Computed values

## Rb2TaCl3F (space group Immm)
SCAN+rVV10 results
computed band gap: 0.00 eV

## orthorhombic Br$_{2}$OOs (space group Immm), with the lattice vectors of OsOCl$_{2}$
HSE06+D3(BJ) results
computed band gap: 0.00 eV